DFT results

- OH-terminated α-cristobalite SiO₂(101) with 4.9 OH nm⁻² as single silanols, reaction O-W(NtBu)2(NMe2)* + NH2 → O-W(NtBu)2(NMeCH2)* + NH3 (hydrogen abstraction by a radical; following O-H* + W(NtBu)2(NMe2)2 → O-W(NtBu)2(NMe2)* + HNMe2; the grafted W is bonded to one O of the surface), lateral cell size 1.63 nm²: transition-state theory on r2SCAN+rVV10 (remark: not checked against measurements; depends by tenths of an eV on whether the radical is hydrogen-bonded; depends on whether the radical takes a hydrogen bond) decadic logarithm of the unimolecular rate constant (s⁻¹) for reaction of the adsorbed complex at 300 °C 11.2
- β-Si₃N₄(0001) slab with 6.0 NH₂ and 6.0 NH surface sites per nm², reaction N-Zr(NMe2)3* + N2H4 → N-Zr(NMe2)2(NHNH2)* + HNMe2 (co-reactant's ligand exchange; following N-H* + Zr(NMe2)4 → N-Zr(NMe2)3* + HNMe2; the grafted Zr is bonded to one NH and one NH2 of the surface), lateral cell size 1.50 nm²: transition-state theory on r2SCAN+rVV10 (remark: this method missed its lab check on barriers) decadic logarithm of the unimolecular rate constant (s⁻¹) for reaction of the adsorbed complex at 100 °C 0.9, decadic logarithm of the unimolecular rate constant (s⁻¹) for reaction of the adsorbed complex at 200 °C 3.5, decadic logarithm of the unimolecular rate constant (s⁻¹) for reaction of the adsorbed complex at 300 °C 5.1, decadic logarithm of the unimolecular rate constant (s⁻¹) for reaction of the adsorbed complex at 400 °C 6.3